formula & symmetry & method & result \\
\hline
Ba$_2$SrSi$_6$ & P6/mmm & r2SCAN & average Ba Bader charge 1.11 e; average Sr Bader charge 1.34 e; average Si Bader charge -0.59 e \\
MnPtTiO$_6$ & P$\bar{3}$1c & r2SCAN+U & distance between the nearest manganese and oxygen atoms 1.92 Å; distance between the nearest titanium and oxygen atoms 1.95 Å; distance between the nearest platinum and oxygen atoms 2.01 Å \\
Li$_2$AgUSe$_4$ & P2/m & r2SCAN & formation energy -1.1 eV per atom \\
Zr$_2$Cu$_4$Zn$_5$ & Fmmm & r2SCAN & reflectivity for light of wavelength 450 nm 52 %; reflectivity for light of wavelength 550 nm 62 %; reflectivity for light of wavelength 633 nm 64 %; reflectivity for light of wavelength 650 nm 64 % \\